Computed values

GeSi3 in Pmn21 by DFT-r2SCAN → computed smallest direct gap 0.844 eV
Sr2ScVO6 in P21/c, monoclinic by PBE+U → net moment 0.0 μB/atom